{"compound": "H-terminated Si(110) (apart from the reaction site)", "system": "band of the bend of SiH bonded to three Si (the lower in wavenumber of 2 such; one mode per cell) at the reacting site after the step Si2H5* → SiH* + SiH4(g) (at two bonded surface atoms (Si-Si2H5 and Si-H)), simulation cell of 1.3 nm²", "method": "r2SCAN+rVV10", "remark": "not checked against measurements; the product may have lower forms", "surface-normal component of the infrared intensity per cell [km/mol]": 1.0}
{"compound": "α-cristobalite SiO2(101) with a single-silanol density of 4.9 nm⁻²", "system": "band of the Si-O stretch of OH bonded to Si (mixed with the bend of OH bonded to Si; motion of the slab's own bonds; 5 modes per cell) at the reacting site before the step O-H* + SiH3(NiPr2) → O-SiH3* + HNiPr2, simulation cell of 1.6 nm²", "method": "rev-vdW-DF2", "remark": "not checked against measurements", "surface-normal component of the infrared intensity per cell [km/mol]": 320}
{"compound": "amorphous InGaZnO4 with a surface OH density of 6.9 nm⁻²", "system": "band of the bend of OH bonded to Ga (the higher in wavenumber of 2 such; one mode per cell) at the reacting site before the step O-H* + WF6 → O-WF5* + HF, simulation cell of 1.2 nm²", "method": "PBEsol", "remark": "not checked against measurements; one small patch, and a learned potential made the glass", "surface-normal component of the infrared intensity per cell [km/mol]": 20}
{"compound": "hydroxylated monoclinic HfO2(-111), with 2.3 terminal OH and 2.3 bridging OH per nm²", "system": "band of the O-H stretch of hydrogen-bonded OH bonded to two Hf (the higher in wavenumber of 2 such; one mode per cell) at the reacting site after the step O-H* + O-Hf(OH)3* → (O)2Hf(OH)2* + H2O (earlier: HfCl4 binds at O-H and loses Cl as HCl, then H2O replaces the grafted group's Cl with OH, releasing HCl (three times)), 1.3 nm² cell", "method": "PBEsol", "remark": "not checked against measurements; the product may have lower forms", "surface-normal component of the infrared intensity per cell [km/mol]": 53}